Simulation summary

| Formula | System | Method | Remark | E(0/-2) − EV, with EV of Si [eV] | E_CBM(Si) − ε(0/-2) [eV] | (0/-2) charge transition level above the a-HfO2 VBM [eV] | Separation between the amorphous HfO2 conduction-band edge and the 0/-2 trap level, EC − Et [eV] | (0/-2) charge transition level above the a-SiO2 VBM [eV] | Separation between the amorphous SiO2 conduction-band edge and the 0/-2 trap level, EC − Et [eV] |
|---|---|---|---|---|---|---|---|---|---|
| Si vacancy near the interface in a HfO2/SiO2/Si(110) stack | 0.6 Å into the Si from interface 4, the lower (110) face of Si against SiO2, at a site bonded to 1 O + 3 Si | DFT-HSE06 | one site in one model; one charge is only metastable; the defect moves or rebonds away from this site; includes a wider rearrangement of the stack; not converged with the cell's size; this method missed its lab check | 1.50 | -0.37 | 4.08 | 1.47 | 5.09 | 2.38 |